DFT results

A Fe substitutional (Fe_Si) in silicon (charge 0, spin 2, about Cs symmetry, nucleus: Si with 3 Si at 2.34 to 2.35 Å and 1 Fe at 2.39 Å, 2.39 Å from the atom with the most spin) was studied in HSE06 (remark: the isotropic part lacks core polarization), where its weakest principal silicon-29 hyperfine coupling equals -7.68 MHz, its intermediate-magnitude principal value of the ²⁹Si hyperfine tensor equals -8.24 MHz and its largest-magnitude principal component of A(²⁹Si) equals -19.6 MHz.